HSE06 on r2SCAN+rVV10 geometries predicts that the non-polar Pbcn phase of HfO2 with 3.12% of the cations replaced by Lu and 3.12% by Nb (σ = 0, single SQS configuration, Hf30LuNbO64) (remark: not checked against measurements) has a calculated band gap (counting any defect levels) of 5.21 eV.
HSE06 gives the tetragonal (P42/nmc) phase of HfO2 with cation-site Nb on 12.5% of cation sites and anion-site N on 6.25% of anion sites (σ = 0, single SQS configuration, Hf28Nb4O60N4) (remark: not checked against measurements; the tetragonal cell is distorted, and is tetragonal only on average) a calculated band gap (counting any defect levels) of 4.48 eV.
HSE06 on r2SCAN+rVV10 geometries gives polar orthorhombic (Pca21) ZrO2 with Gd on 6.25% of the cation sites and compensating vacancies on 1.56% of the O sites (clamped to the polar phase's (111) plane at +2% biaxial strain, in its own lowest orientation, one quasi-random Zr30Gd2O63 cell) (remark: not checked against measurements; 4f levels left out) a calculated band gap (counting any defect levels) of 5.08 eV.
HSE06 on r2SCAN+rVV10 geometries gives polar orthorhombic (Pca21) Hf0.5Zr0.5O2 with Bi on 18.8% of the cation sites and compensating vacancies on 4.69% of the O sites (stress-free, one quasi-random Hf13Zr13Bi6O61 cell, lowest unconstrained path found for polarization reversal in 32 formula units) a calculated band gap (at the transition state) of 3.58 eV.
HSE06 on r2SCAN+rVV10 geometries predicts that polar Pca2₁ HfO2 containing Sr on 3.12% of cation sites together with compensating O-site vacancies on 1.56% of O sites (ε = -1% (biaxial), (111) film, Hf31SrO63 SQS supercell, uniform P reversal along the tetragonal-mediated path) (remark: the tetragonal structure is distorted) has a calculated band gap (at the transition state) of 5.71 eV.
r2SCAN+rVV10 predicts that P42/nmc tetragonal HfO2 containing 6.25% lanthanum and 6.25% tantalum on the metal sites (σ = 0, single SQS configuration, Hf28La2Ta2O64) (remark: not checked against measurements; the tetragonal cell is distorted, and is tetragonal only on average) has a calculated band gap (counting any defect levels) of 4.31 eV.
HSE06 on r2SCAN+rVV10 geometries predicts that wurtzite-structure AlN containing 12.5 at.% calcium and 12.5 at.% titanium relative to total cations (fully relaxed, one Al36Ca6Ti6N48 SQS, lowest unconstrained polarization switching pathway found for 48 f.u.) has a calculated band gap (at the transition state) of 2.43 eV.
r2SCAN+rVV10 predicts that GaN (wurtzite), Sb content 16.7% of cation sites (σ = 0, single SQS configuration, Ga40Sb8N48) (remark: the same calculation in HSE06 missed its lab check) has a calculated band gap (counting any defect levels) of 0.47 eV.